Simulation summary

formula; system; functional; remark; result
amorphous HfO₂ with 6.7 OH/nm²; "reaction O-[C6H12BO2]* + Hf(NMe2)4 → O-Hf(NMe2)3* + [C6H12BO2]NMe2 (Hf(NMe2)4 = tetrakis(dimethylamido)hafnium) at a full inhibitor layer of pinacolborane (bound by HBpin + H* → BC6H12O2* + H2; 3.3 per nm²), 10 Pa gas pressure, 1.19 nm² cell"; transition-state theory on r²SCAN+rVV10; "not checked against measurements; from a constrained structure, not a true saddle; one patch of a glass that a learned potential made; the final products' energy is unknown; with estimated vibrations"; "base-10 logarithm of the per-site net rate in s⁻¹ at 150 °C, assuming no competing reactions -80.0; base-10 logarithm of the per-site net rate in s⁻¹ at 250 °C, assuming no competing reactions -66.2; base-10 logarithm of the per-site net rate in s⁻¹ at 350 °C, assuming no competing reactions -56.8"
amorphous SiO₂ with 4.1 OH/nm²; "bis(N,N'-diisopropylacetamidinato)manganese adsorbed on a full inhibitor layer of (dimethylamino)trimethylsilane (bound by SiMe3(NMe2) + H* → SiC3H9* + C2H7N; 2.8 per nm²), 1.45 nm² supercell"; HSE06-D3(BJ)//r²SCAN+rVV10; "not checked against measurements; one patch of a glass that a learned potential made; the slab has a lower form"; E_ads of the molecule (negative = bound) -0.93 eV
bare (100) face of TiN; "reaction RuCpEt(CO)2 → Ru(C5H5)Et(CO)* + CO* (RuCpEt(CO)2 = dicarbonyl(cyclopentadienyl)(ethyl)ruthenium) at a full inhibitor layer of butanethiol (bound by BuSH → C4H9S* + ½ H2; 5.6 per nm²), less one molecule per cell,, 1.78 nm² supercell"; r²SCAN+rVV10; "not checked against measurements; a higher saddle may lie on the way; a spectator ligand has slipped on or left its metal; an unconfirmed saddle; the inhibitors move aside, over an unknown barrier; the reference layer relaxed to a lower form"; "transition-state energy relative to the separated reactants 2.45 eV; increase in TS energy caused by the inhibitor, relative to the uninhibited surface, each at its best site 3.07 eV"
bare W(110); "reaction Hf(OiPr)4 → C12H27HfO4* + H* (by C-H scission; Hf(OiPr)4 = tetraisopropoxohafnium) at a full inhibitor layer of butanethiol (bound by BuSH → C4H9S* + ½ H2; 6.1 per nm²), less one molecule per cell,, 1.48 nm² cell, gas at 10 Pa"; transition-state theory on r²SCAN+rVV10; "not checked against measurements; the reference layer relaxed to a lower form; with estimated vibrations"; "Arrhenius activation energy at 250 °C, relative to the adsorbed state 1.15 eV; log10 of the attempt frequency for reaction from the adsorbed state in s⁻¹ at 250 °C 9.6; log10 of the rate constant from the adsorbed state in s⁻¹ at 250 °C -1.5; log10(k_−1/s⁻¹) for the reverse step at 250 °C 8.3; log10 of the reaction probability at 250 °C -15.2"
pristine Ru(0001); "tricarbonyl(trimethylenemethane)ruthenium adsorbed on a full inhibitor layer of benzoic acid (bound by PhCOOH → C7H5O2* + ½ H2; 1.9 per nm²), less one molecule per cell,, 1.57 nm² supercell"; rev-vdW-DF2//r²SCAN+rVV10; not checked against measurements; E_ads of the molecule (negative = bound) -3.36 eV
pristine Cu(111); "reaction Co(CO)3(NO) → Co(CO)3* + NO* at a full inhibitor layer of aniline (bound by aniline → C6H6N* + ½ H2; 5.4 per nm²), less one molecule per cell,, 1.48 nm² supercell"; optB88-vdW//r²SCAN+rVV10; not checked against measurements; E(adsorbed products) − E(separated reactants) 1.44 eV